Computed values

PBEsol predicts that Cs2OsO2Cl4 (space group C2/m) (remark: doubtful) has an electron band mass of 5.62 m_0.

LDA predicts that Ba4Li3AgAs4 (space group Imm2) (remark: doubtful) has an electron band mass of 0.36 m_0.

r2SCAN predicts that Ba4CaSe5 (space group R-3m) has an electron band mass of 0.42 m_0.

optB86b-vdW gives MgCdF4 (space group I4_1md) an electron band mass of 0.51 m_0.

r2SCAN predicts that Cs2YSbTe4 (space group P2/m) (remark: doubtful) has an electron band mass of 0.27 m_0.

r²SCAN+rVV10 predicts that Cs2Na2Mg4SbAs3 (space group I4mm) has an electron band mass of 0.17 m_0.

r2SCAN gives Al2SeS (space group Pmn2_1) (remark: doubtful) an electron band mass of 1.35 m_0.

HSE06 gives magnesium germanium nitride (space group P6_3/mmc) an electron band mass of 0.22 m_0.

LDA predicts that In3Ga2AlN6 (space group P3m1) has an electron band mass of 0.08 m_0.

AM05 predicts that NaLi3HfS4 (space group P-43m) has an electron band mass of 1.06 m_0.

r2SCAN predicts that Ba2Ag2SeTeH2 (space group P4mm) has an electron band mass of 0.26 m_0.

PBEsol predicts that YSi2TaO8 (space group I-4) (remark: doubtful) has an electron band mass of 4.16 m_0.

r²SCAN+rVV10 gives LiTlZrF6 (space group P312) an electron band mass of 1.22 m_0.

optPBE-vdW predicts that Sn2ZrS4Se2 (space group P3m1) has an electron band mass of 0.52 m_0.

BEEF-vdW gives BaZrV2O8 (space group P-3m1) an electron band mass of 1.20 m_0.

r²SCAN+D3(BJ)-ATM gives Na2La2Se3S (space group Cm) (remark: doubtful) an electron band mass of 0.63 m_0.

r²SCAN+D3(BJ) predicts that BTeF (space group P3m1) (remark: doubtful) has an electron band mass of 0.36 m_0.

HSE06 predicts that Cu2ZnIn2Se4S (space group Cm) has an electron band mass of 0.11 m_0.

vdW-DF3-opt2 gives Mg3ZnSe4 (space group Cmmm) an electron band mass of 0.26 m_0.

r2SCAN predicts that CdHgZn2Te4 (space group P-4m2) has an electron band mass of 0.07 m_0.

PBEsol predicts that AlRhF6 (space group R-3) has an electron band mass of 4.44 m_0.

TASK gives sodium antimonite (space group C2/c) an electron band mass of 0.42 m_0.

PBEsol gives Ca2CdO3 (space group Immm) an electron band mass of 0.34 m_0.

LDA gives YAlO2S (space group P4mm) an electron band mass of 0.47 m_0.